DFT results

Formula	Symmetry	System	Theory	Static k value	experimental value
niobia	C2/m	under uniaxial strain of +2% in the [001] direction	r2SCAN	36	unstrained Nb2O5 (amorphous): static permittivity = 40